Simulation summary

Crystal & Symmetry & Theory & Formation energy [eV/atom] & experiment \\
\hline
Ba$_{2}$SnSb$_{2}$ & Cmc2$_{1}$ & r2SCAN+rVV10 & -0.99 & - \\
Sc$_{4}$Pt & I4/m & r²SCAN & -0.55 & - \\
thiospinel CoRh2S4 & Fd-3m & r²SCAN & -0.61 & - \\
Y$_{6}$Se$_{5}$ & C2/m & r2SCAN+rVV10 & -1.84 & - \\
TiTa$_{4}$Se$_{8}$ & P6$_{3}$/mmc & r²SCAN & -1.05 & - \\
BaAlPaO$_{5}$ & C2/c & r²SCAN & -3.53 & - \\
SnSe & I4/m & r2SCAN+rVV10 & -0.36 & SnSe (Pnma): formation enthalpy -88.7 kJ/mol \\
YAuSb & P3m1 & r2SCAN+rVV10 & -0.90 & - \\
SrPtCuGe$_{2}$ & I$\bar{4}$m2 & r²SCAN & -0.60 & - \\
Li2Mg2IrAuIn2 & P-4m2 & r²SCAN & -0.48 & - \\
anti-ReO3-type Na$_{3}$N & - & r2SCAN+rVV10 & 0.19 & - \\
Na$_{8}$TiP$_{4}$ & Fd$\bar{3}$m & r²SCAN & -0.65 & - \\
Ba$_{2}$PtP$_{2}$ & C2/m & r2SCAN+rVV10 & -1.17 & - \\
Pt$_{7}$Au & Fm$\bar{3}$m & r²SCAN & 0.03 & - \\
NiTi2(PO4)3 & R-3c & r2SCAN+U & -2.63 & - \\
La$_{3}$PdAl$_{3}$Ge$_{2}$ & P$\bar{6}$2m & r²SCAN & -0.80 & - \\
C$_{14}$H$_{14}$BrNO$_{5}$ & P2$_{1}$ & r2SCAN+rVV10 & -0.24 & - \\
Ti3CuIn & C2/m & r²SCAN & -0.15 & - \\
K$_{2}$Ni$_{3}$S$_{4}$ & Fddd & r²SCAN & -0.87 & - \\
RbY$_{2}$CuTe$_{4}$ & Cmcm & r2SCAN+rVV10 & -1.36 & - \\
TiTaCo & Fmmm & r²SCAN & -0.17 & - \\
TiWZn & P4/nmm & r²SCAN & -0.06 & - \\
Zr$_{2}$Fe$_{5}$GaB$_{2}$ & P4/mbm & r²SCAN & -0.26 & - \\
CoPd$_{5}$ & P$\bar{6}$2m & r²SCAN & 0.02 & - \\
B2 EuCd & - & r²SCAN & -0.40 & - \\
Ba$_{3}$TeS$_{2}$ & Immm & r2SCAN+rVV10 & -2.29 & - \\
AgIn$_{5}$S$_{8}$ & C2 & r2SCAN+rVV10 & -0.67 & - \\
ZrAgAu & Imm2 & r²SCAN & -0.36 & - \\
Mn$_{2}$MoAl & Fm$\bar{3}$m & r²SCAN & -0.14 & - \\
MoNi8Ir2 & P-1 & r²SCAN & 0.00 & - \\
La2Au7Al3 & P2/m & r²SCAN & -0.68 & - \\
K$_{2}$CuCrS$_{4}$ & Fddd & r2SCAN+rVV10 & -0.97 & - \\